Simulation summary

With r2SCAN+rVV10, we obtain for the (001) tetragonal MnAl2Te4 surface [I-42m, No. 121] a surface formation energy of 0.45 J/m².
Calculations on wurtzite AlN [P63mc] with r2SCAN yield a modulus of rigidity of 132.9 GPa and a Young's modulus (Y) of 329 GPa. As measured, it has a shear modulus of 131 GPa and a Young's modulus of 330 GPa (hexagonal).